PBEsol run on Ba2BiAsO2Te3 (Cm, monoclinic) (remark: doubtful) finished: CBM effective mass = 0.22 m_0
vdW-DF-cx run on rutile vanadium dioxide, uniaxial strain ∥ [110]: -2.4% finished: computed Eg = 0.00 eV; vs experimental value: unstrained VO2 (P21/c): optical gap 0.6 eV (threshold of d-d transitions, optical absorption)
HSE06 run on TiNb4 (C2/m) finished: average volume per atom = 17.7 Å3/atom
SCAN run on NaGaSe2 (Ibam, orthorhombic) finished: directionally averaged hole effective mass (harmonic mean) = 0.616 m_0
PBEsol run on BaSr2AlO4F (I4/mcm, tetragonal), -2.4% biaxial strain in (110), no Poisson relaxation finished: computed Eg = 4.60 eV
PBEsol run on InGa5P2Bi4 (P3m1) finished: N(E) within ~0.4 eV of EF = 0.197 states/eV per atom
SG4 run on tin diselenide (P63/mmc, hexagonal) (remark: doubtful: it includes the strain energy of another functional's geometry) finished: enthalpy of formation = -0.17 eV per atom; vs experimental value: SnSe2 (P-3m1): formation enthalpy -125 kJ/mol, or -0.432 eV/atom (298 K)
r2SCAN run on PtAuIn3 (P2/m) finished: computed Eg = 0.00 eV